Calculated properties

Formula & Symmetry & System & Theory & Remark & Result \\
\hline
triclinic Mg$_{6}$Ti$_{11}$BiO$_{30}$ & #1 & - & optB86b-vdW & - & maximum local spin moment 0.163 μ_B \\
orthorhombic SrIrIn$_{2}$ & #63 & Ba at the Sr position, 1 in every 8 substituted & HSE06 & doubtful: it includes the strain energy of another functional's geometry & ΔE$_{sub}$ 0.15 eV \\
orthorhombic nickel monosilicide & #59 & Mg at the Ni position, 1 in every 16 substituted & PBEsol & - & ΔE$_{sub}$ 2.69 eV \\
beta-TiCu$_{4}$(001) slab & - & slab thickness = 12.8 Å & EAM (force field) & - & surface energy γ 1.64 J/m^2 \\
tetragonal ordered YSc$_{2.5}$In$_{0.5}$N$_{4}$ & #123 & neutral Sc vacancy defect (site 1 of 2), vs. pure elements, 32 atoms/cell & LDA & doubtful: it includes the strain energy of another functional's geometry & formation energy E$_{f}$ 9.25 eV \\
monoclinic Mg$_{2}$VI$_{6}$ & #12 & atomically thin sheet, 1 ML & HSE06+D3(BJ) & doubtful: it includes the strain energy of another functional's geometry & E$_{form}$ -1.37 eV/atom \\
Co3Pd2Ni3 & P3m1 & Ag substituting for Ni (site 3 of 3), 16.7% Ag & r2SCAN & - & density of states within about 0.4 eV of the Fermi energy 0.997 states/eV per atom; spin polarization near E$_{F}$ -70.14 %; net magnetic moment of the simulation cell (spin only) 15.97 μ_B; maximum local spin moment 2.011 μ_B \\
tetragonal TiPd$_{9}$Te$_{2}$ & #123 & neutral Te vacancy defect, vs. pure elements, 24 atoms/cell & HSE06 & doubtful: it includes the strain energy of another functional's geometry & formation energy E$_{f}$ 2.03 eV \\